1. gaseous PtOBr⁺, triplet, cation of: bromooxoplatinum: r²SCAN-D4//ωB97X-D3(BJ) electronic spin-state splitting E_quintet − E_triplet 1.16 eV
2. [Fe(C6H6O7)(H2O)4]⁺ in aqueous solution, octahedral, sextet, ligand bound by 1 alcohol O and 1 carboxyl O, protonated at carboxyl O ×2; ligand, in any protonation state: citrate: ωB97M-V/SMD//B3LYP-D4 with no outer waters Wiberg bond order from Fe to the ligand's alcohol O 0.62, Wiberg bond order of the Fe–O(carboxyl) bond 0.32, smallest Fe–O(water) Wiberg bond index (WBI) 0.18, maximum Fe–OH₂ Wiberg bond index 0.22
3. TiN(111) fully covered by NH groups sitting where the next N atoms would be, reaction N-H* + Hf(NMe2)4 → N-Hf(NMe2)3* + HNMe2 (Hf(NMe2)4 = tetrakis(dimethylamido)hafnium), 0.93 nm² supercell: optB88-vdW//r²SCAN+rVV10 (remark: not checked against measurements; includes a surface proton's move; the gaseous product is hardly bound there) E(adsorbed products) − E(separated reactants) -0.35 eV
4. zinc-blende InP, In-site vacancy (V_In), charge -2, spin 1/2, about C3v symmetry, nucleus: In with 4 P at 2.55 to 2.58 Å, 2.56 Å from the atom with the most spin, mean of 3 alike: PBEsol on HSE06 geometries (remark: the isotropic part lacks core polarization) isotropic hyperfine coupling constant a_iso for ¹¹⁵In -64.4 MHz, axial hyperfine parameter b for indium-115 (with A∥ = a + 2b) -1.44 MHz
5. gaseous IrH2Cl, name: chlorodihydridoiridium: B2GP-PLYP-D3(BJ)//ωB97X-D3(BJ) (remark: not checked against measurements) vertical IE 9.17 eV, adiabatic ionization potential 9.06 eV, vertical first electron affinity 1.34 eV, adiabatic electron affinity (AEA) 2.53 eV, VDE (anion) 2.97 eV
6. a parallel bilayer of H-MoTe2 sliding from AbA BcB to AbA CaC stacking, under a vertical pressure of 8 GPa, sites lettered from the bottom, anions in capitals: optB86b-vdW (remark: not checked against measurements; sensitive to the choice of valence shells) E_DW (shear wall, FK model) 1.847 eV/nm, FK-model line energy of a tensile stacking boundary 2.959 eV/nm, tensile domain wall width (Frenkel-Kontorova model) 2.56 nm
7. the gas-phase reaction AlH2(MeCp) → AlH + MeCpH, MeCpH: 1-methylcyclopentadiene: CCSD(T)//PBE0-D3(BJ) (remark: the same calculation in ωB97M-V missed its lab check on main-group barriers; a bond opens before this saddle, over an unknown barrier) activation enthalpy at 298 K (one step) 212.3 kJ/mol
8. amorphous InGaZnO4 quenched at 3 K/ps, O atom (neighbours Ga at 1.83 Å (which has 4 O), Zn at 1.91 Å (5 O), In at 2.14 Å (5 O)), pristine structure from quench run 1, 1 eV line broadening, absolute energy scale set by the measured peak of ZnO: r²SCAN with a full core hole (remark: such values missed their lab check; a learned potential made the glass) O K-edge XANES onset energy at σ = 0.25 Mb 532.25 eV, E_centroid (O K-edge XAS, 528–548 eV) 538.66 eV, O K-edge NEXAFS peak energy (sole peak) 534.1 eV
9. Cl in place of Ru at the RuAl(110) / TiN(111) (N-terminated) coincidence interface, one impurity atom per 1.64 nm², near-coincidence match of 13:21 surface cells, in-plane rotation 11.3°, misfit accommodated by straining TiN 1.7% and -1.2%: RPBE (remark: the same calculation in r2SCAN missed its lab check; an idealized interface, with no sites tried inside the TiN) free-surface minus interface segregation energy per solute atom (Rice-Wang, negative = embrittling), with the solute on the RuAl fracture surface -2.72 eV
10. second transition state in the aqueous oxidation of the Si-Si bond of Si(SiH3)F2-SiH3 (a cluster model of silicon) by HOCl, 3 further explicit waters, etchant at 1 mol/L, multistep oxidation; at this point: Si-O forms, Si-Si breaks and O-Cl breaks: B3LYP-D4/C-PCM Si–Si distance to the leaving group 2.438 Å, modulus of the imaginary frequency ω_i 333 cm^-1
11. pristine (001) facet of m-HfO2, O atom (bonded to Mo, and to Hf of the surface) of intact adsorbed MoO2Cl2, θ = 0.95 nm⁻²: r²SCAN on r²SCAN+rVV10 geometries (remark: the surface is metastable, as it has a lower form; partly dissociated, with a bond stretched by over 18%; at best metastable, as a reacted form is lower; a bond of the surface opens) atoms-in-molecules (AIM) charge on O in the ground state -1.08 e, final-state Bader charge of O, including the core-hole charge -0.69 e, change in adsorbate Bader electron population from the ground state to the core-hole state (overestimates electron transfer) 0.32
12. clean Mo(110), reaction Mo(MeCp)(CO)2(NO) → O* + C8H7MoNO2* (Mo(MeCp)(CO)2(NO) = dicarbonyl(methylcyclopentadienyl)(nitrosyl)molybdenum) at a full inhibitor layer of butanethiol (bound by BuSH → C4H9S* + ½ H2; 5.9 per nm²), less one molecule per cell,, supercell area 1.54 nm², p_gas = 10 Pa: transition-state theory on r²SCAN+rVV10 (remark: not checked against measurements; from a constrained structure, not a true saddle; the inhibitors move aside, over an unknown barrier; the rate leaves out the wait in a deeper state, so may be far too fast; the top may be a constrained point on the way into the layer; with estimated vibrations) log10 of the net turnover frequency in s⁻¹ at 150 °C, neglecting competing reactions -8.4, log10 of the net turnover frequency in s⁻¹ at 250 °C, neglecting competing reactions -7.2, log10 of the net turnover frequency in s⁻¹ at 350 °C, neglecting competing reactions -6.3
13. WO2I adsorbed on W(110): detailed balance with unit sticking on r²SCAN+rVV10//rev-vdW-DF2 (remark: the same calculation in rev-vdW-DF2 missed its lab check on binding energies; some starts fell apart, so it may be short-lived) log10 of the desorption rate constant in s⁻¹ at 200 °C -43.1, log10 of the desorption rate constant in s⁻¹ at 300 °C -32.3, log10 of the desorption rate constant in s⁻¹ at 400 °C -24.8
14. amorphous Si2N2O with surface coverages of 1.7 nm⁻² for NH2, 3.4 nm⁻² for OH and 3.4 nm⁻² for NH, reaction N-H* + RuO4 → N-RuO3(OH)*, 1.18 nm² supercell: r²SCAN+rVV10 (remark: this method missed its lab check on barriers; its edge-sharing tetrahedra may be unusually reactive; one patch of a glass that a learned potential made; the slab has a lower form) energy of the transition state with respect to the separated reactants 0.78 eV
15. 4H-SiC, vacancy–Ti defect pair (V_C–Ti_Si), 4H polytype, charge +1, spin 1/2, on the hexagonal site of C and the quasi-cubic site of Si, about Cs symmetry, nucleus: Si with 4 C at 1.88 to 1.93 Å, 4.79 Å from the atom with the most spin: PBEsol on HSE06 geometries net spin within the atom's Voronoi cell 0.018 electrons
16. CaSi2 in R-3m, interstitial N: r2SCAN (remark: not checked against measurements) defect formation energy relative to the lowest-energy N site at the Ca-rich limit where a native defect becomes spontaneous 0.00 eV, defect formation energy relative to the lowest-energy N site at the Si-rich limit where a native defect becomes spontaneous 0.00 eV, ΔE_f relative to the most stable N site (midpoint chemical potentials) 0.00 eV
17. bare SnO2 rutile (110) surface, surface O atom (bonded to 3 Sn; 1.3 Å below the surface's top heavy atom; one of 12 alike): r²SCAN+rVV10 shortest O–Sn bond length 2.05 Å, max. O-Sn bond distance 2.11 Å
18. α-Al2O3, vacancy–Ge defect pair (V_Al–Ge_Al), charge -1, spin 1/2, about C1 symmetry, nucleus: Al with 6 O at 1.91 to 1.93 Å, part of the defect, 3.75 Å from the atom with the most spin: HSE06 (remark: the isotropic part lacks core polarization) ²⁷Al Fermi contact coupling A_iso -0.34 MHz, axial hyperfine coupling constant b of ²⁷Al with A∥ = a + 2b 0.35 MHz
19. cleavage of the Si–Ge bond by HF in water for the SiH(GeH3)(SiH3)-GeH3 cluster model of SiGe, with 3 extra explicit water molecules and 1 M etchant, via an associative route other than the lowest route identified: ωB97M-V/SMD//B3LYP-D4 (remark: this method missed its lab check; ωB97M-V's barriers for Ge and SiGe are far above those from measured etch rates) effective activation Gibbs energy at 25 °C (maximum rise above the lowest preceding minimum, reactants included) 105.2 kJ/mol
20. bare Pnma-NiSi(010) (shortest cell edge along b), surface Si atom (bonded to H, 4 Ni and Si; 0.2 Å above the adsorbate-free surface's top heavy atom) beside reacted MeSH (split into CH3S (on Si) and H (on Si)), θ = 0.89 nm⁻²: r²SCAN+rVV10 (remark: the thin slab distorts; the surface is metastable, as it has a lower form; other products may be lower) d(Si–H) 1.50 Å, shortest Si–Ni bond length 2.28 Å, max. Si-Ni bond distance 2.38 Å, internuclear distance of the silicon-silicon bond 2.57 Å
21. an O vacancy near the interface of amorphous HfO2 on amorphous Al2O3, 0.5 Å into the amorphous HfO2 from interface 2, at a site bonded to 1 Al + 3 Hf: HSE06 (remark: one site in one model) total spin magnetisation in charge state -2 0.00 Bohr magnetons, smallest Al-Hf spacing across the vacancy for defect charge -2 2.94 Å
22. gaseous TiF3Cl, name: chlorotrifluorotitanium: ωB97M-V without VV10//ωB97X-D3(BJ) dipole moment 0.13 D
23. the gas-phase reaction GaCl3(PH3) → GaCl3 + PH3: r²SCAN-D4//PBE0-D3(BJ) (remark: this method missed its lab check) bond-breaking enthalpy at 298 K 69.7 kJ/mol
24. V3GeN in Cmcm, r2SCAN structure, axes a < c < b: HSE06 + Boltzmann transport with a constant mean free path (remark: the same calculation in r2SCAN missed its lab check; a lower, magnetic state may exist; a component's sign depends on the scattering that is assumed) low-field ordinary Hall constant at 295 K for a field applied along the a direction (positive if hole-like) 0.092 ×10⁻¹⁰ m³/C, 295 K ordinary Hall coeff. (low field, B along b, − for electrons, + for holes) -0.630 ×10⁻¹⁰ m³/C, ordinary weak-field Hall coefficient at 295 K with the field along the c axis (negative for electron-like carriers) -5.79 ×10⁻¹⁰ m³/C, directional mean of the ordinary Hall coefficient for ω_cτ ≪ 1 at 295 K (R_H < 0 for electrons) -2.11 ×10⁻¹⁰ m³/C
25. initially bare Cu(100), after adsorbing 1.0 H per nm², reaction 1/2 H2(g) → H(surface), 1.01 nm² cell: rev-vdW-DF2//r²SCAN+rVV10 (remark: r2SCAN+rVV10 missed its lab check) mean energy change of the reaction on going from zero to this coverage -0.10 eV
26. the gas-phase dissociative electron attachment e⁻ + POF2 → PF2 + O⁻: B2GP-PLYP-D3(BJ)//ωB97X-D3(BJ) (remark: not checked against measurements) 0 K thermochemical threshold energy 3.68 eV
27. the reaction CoH(PF3)4(g) + Al(C2H5)3(g) → CoAl(s) + 4 PF3(g) + 3 C2H4(g) + 2 H2(g): RPBE//rev-vdW-DF2 (remark: this method missed its lab check, putting depositions too far uphill) electronic energy of reaction 2.63 eV, free energy of reaction, ΔG_r, at 200 °C and a partial pressure of 1 bar for each gas -2.78 eV, free energy of reaction, ΔG_r, at 300 °C and a partial pressure of 1 bar for each gas -3.76 eV, free energy of reaction, ΔG_r, at 400 °C and a partial pressure of 1 bar for each gas -4.72 eV
28. non-crystalline In–Ga–Zn oxide with [In]:[Ga]:[Zn] = 4:2:3, O atom (bonded to 1 In and 2 Zn; 3.56 Å from the defect) at an O vacancy holding one H (charge +1; as H on metal; the missing O was bonded to 3 In and 1 Zn; nearest metals In at 2.1 Å, In at 2.3 Å, Zn at 2.3 Å, In at 2.4 Å and Zn at 3.2 Å): r2SCAN (remark: such values missed their lab check; a learned potential made the glass) nuclear quadrupole coupling constant C_Q of ¹⁷O 4.12 MHz, η (EFG) 0.78
29. gas-phase dissociative ionization e⁻ + SnCl2(OMe) → SnCl2 + OCH3⁺ (rearranged) + 2 e⁻: CCSD(T)//ωB97X-D3(BJ) (remark: not checked against measurements) 0 K thermochemical threshold energy 8.49 eV
30. a C vacancy with 3 N in place of 3 Si beside it near the interface of SiO2 on the polar faces of 4H-SiC, 3.8 Å into the 4H-SiC from interface 1, the Si face, (0001), of 4H-SiC against SiO2: HISS (remark: one site in one model; shallow levels aren't counted; the defect moves or rebonds away from this site; includes a wider rearrangement of the stack; probably a metastable form; a broken-symmetry spin state) most stable defect charge state at the valence-band edge of 4H-SiC 4 e, stable charge state for E_F at the 4H-SiC conduction band minimum -3 e
31. gaseous NiF(dmamp), name: (1-dimethylamino-2-methyl-2-propoxo)fluoronickel: B2GP-PLYP-D3(BJ)//ωB97X-D3(BJ) (remark: not checked against measurements; spin-contaminated; an electronic state is unsure) adiabatic electron affinity (AEA) 0.30 eV, VDE (anion) 0.66 eV
32. B-Ta2O5, Hf-for-Ta substitution (Hf_Ta): HSE06 (remark: a further charge may be stable) highest thermodynamically stable charge state 1 e, lowest value of q among the stable charge states -1 e